DFT results

1. C<sub>2</sub>H<sub>6</sub>N<sub>10</sub>O<sub>2</sub> (P-1, No. 2), +2% biaxial strain parallel to (001): rVV10 energy relative to the unstrained cell 1.323 meV/atom, mean in-plane stress, positive in tension 1.115 GPa
2. Al6BAs7 (R3m), +2.25% biaxial strain in the (0001) plane: DFT (PBEsol) energy relative to the unstrained cell 10.38 meV/atom, mean in-plane stress, positive in tension 3.315 GPa
3. Mo<sub>5</sub>Ni<sub>4</sub> (I4/mmm, No. 139), -1% uniaxial strain parallel to [110]: PET-OMat-S (machine-learned potential) energy relative to the unstrained cell 0.784 meV/atom, uniaxial stress, positive in tension -1.661 GPa
4. Ge<sub>5</sub>SiSn<sub>6</sub> (P3m1, No. 156), (0001) in-plane biaxial strain of -2.4%, no out-of-plane cell relaxation: DFT (r2SCAN) (remark: doubtful) energy relative to the unstrained cell 14.28 meV/atom
5. Rh<sub>3</sub>Zn (Imm2, No. 44), -0.75% biaxial strain parallel to (100): PET-MAD-S 1.6 (machine-learned potential) energy relative to the unstrained cell 1.844 meV/atom, mean in-plane stress, positive in tension -2.955 GPa
6. GaS<sub>2</sub>Se<sub>4</sub>Y<sub>3</sub> (P1, No. 1), +1.2% biaxial strain parallel to (001): DFT (PBEsol) energy relative to the unstrained cell 1.990 meV/atom, mean in-plane stress, positive in tension 1.203 GPa
7. PtSiZr (Pnma, No. 62), +2% uniaxial strain parallel to [001]: DFT (r2SCAN) energy relative to the unstrained cell 5.718 meV/atom, uniaxial stress, positive in tension 5.431 GPa
8. kagome FeGe, +2.4% uniaxial strain parallel to [11-20]: MACE-MPA-0 (machine-learned potential) energy relative to the unstrained cell 5.164 meV/atom, uniaxial stress, positive in tension 4.736 GPa
9. Co<sub>2</sub>MnPb (Fm-3m, No. 225), -1.5% uniaxial strain parallel to [001]: SevenNet-0 (machine-learned potential) energy relative to the unstrained cell 0.567 meV/atom, uniaxial stress, positive in tension -0.871 GPa
10. Ge<sub>2</sub>LaMnPt (I-4m2, No. 119), -2% biaxial strain parallel to (001): PET-OMat-S (machine-learned potential) energy relative to the unstrained cell 6.257 meV/atom, mean in-plane stress, positive in tension -2.638 GPa
11. Co<sub>4</sub>IrTa (F-43m, No. 216), -0.75% biaxial strain parallel to (001): MACE-MPA-0 (machine-learned potential) energy relative to the unstrained cell 1.808 meV/atom, mean in-plane stress, positive in tension -3.135 GPa
12. HfO<sub>5</sub>W (C2/m, No. 12), -0.5% uniaxial strain parallel to [001]: DFT (PBEsol) energy relative to the unstrained cell 0.169 meV/atom, uniaxial stress, positive in tension -0.690 GPa
13. ordered Ga<sub>0.25</sub>Al<sub>0.75</sub>P (Pmm2, No. 25), (100) in-plane biaxial strain of +1.5%, no out-of-plane cell relaxation: GAM energy relative to the unstrained cell 5.507 meV/atom, mean in-plane stress, positive in tension 2.915 GPa
14. Co<sub>2</sub>Cu<sub>3</sub>NiSn<sub>2</sub> (Pm, No. 6), +1% uniaxial strain parallel to [001]: SevenNet-0 (machine-learned potential) energy relative to the unstrained cell 0.391 meV/atom, uniaxial stress, positive in tension 0.907 GPa
15. C<sub>16</sub>H<sub>10</sub>ZnN<sub>4</sub>O<sub>2</sub> (P-1, No. 2), +2.4% uniaxial strain parallel to [100]: r²SCAN+D3(BJ) energy relative to the unstrained cell 0.175 meV/atom, uniaxial stress, positive in tension 0.061 GPa
16. Pb (Im-3m, No. 229), +0.5% uniaxial strain parallel to [001]: PET-MAD-S 1.6 (machine-learned potential) energy relative to the unstrained cell -0.050 meV/atom, uniaxial stress, positive in tension -0.077 GPa
17. InSiTe3, sheet, +1.5% biaxial strain in its plane: PET-OMat-S (machine-learned potential) energy relative to the unstrained cell 3.540 meV/atom, mean in-plane stress, positive in tension 0.829 N/m
18. Ti2Co3Al (P4/mmm), -0.75% biaxial strain in the (001) plane: MACE-MPA-0 (machine-learned potential) energy relative to the unstrained cell 0.998 meV/atom, mean in-plane stress, positive in tension -1.634 GPa
19. A15 CoV<sub>3</sub>, +2% biaxial strain parallel to (110): PET-OMat-S (machine-learned potential) energy relative to the unstrained cell 10.28 meV/atom, mean in-plane stress, positive in tension 6.510 GPa
20. CeFN (R-3m, No. 166), strained +1.8% in shear between [1-100] and [0001]: DFT (r2SCAN) energy relative to the unstrained cell 1.033 meV/atom, shear stress 1.273 GPa
21. Ag<sub>4</sub>Mg<sub>5</sub>Tl (P4/mmm, No. 123), +4.5% biaxial strain parallel to (001): DFT (r2SCAN) (remark: doubtful) energy relative to the unstrained cell 15.67 meV/atom
22. PtW<sub>3</sub> (Pm-3n, No. 223), -1% biaxial strain parallel to (001): EAM (force field) energy relative to the unstrained cell 6.130 meV/atom, mean in-plane stress, positive in tension -5.991 GPa
23. NiP<sub>3</sub>Rh<sub>4</sub>Sr<sub>2</sub> (P-4m2, No. 115), +2% biaxial strain parallel to (100): DFT (PBEsol) (remark: doubtful) energy relative to the unstrained cell 7.166 meV/atom
24. AuCu<sub>3</sub>Pd (C2/c, No. 15), strained +4.5% in shear between [010] and [100]: EAM (force field) energy relative to the unstrained cell 3.703 meV/atom, shear stress 1.960 GPa